| crystal | case | method | remark | result |
|---|---|---|---|---|
| HfO2 (polar orthorhombic, No. 29) doped with Sc on 3.12% of cation sites and F on 1.56% of anion sites | stress-free, one quasi-random Hf31ScO63F cell, uniform polarization reversal with oxygen crossing the cation planes, through Pbcm | r2SCAN+rVV10 | - | volume per cation at the transition state 32.32 Å³; calculated bandgap energy (at the transition state) 4.89 eV |
| gas-phase reaction IrHCl2 → IrCl + HCl | - | ωB97M-V//PBE0-D3(BJ) | not checked against measurements; spin-orbit coupling is treated only roughly | ΔH_rxn at 298 K 221.7 kJ/mol; free energy change ΔG for the reaction at 298 K, 1 bar 185 kJ/mol; free energy change ΔG for the reaction at 500 K, 1 bar 159 kJ/mol; free energy change ΔG for the reaction at 700 K, 1 bar 134 kJ/mol |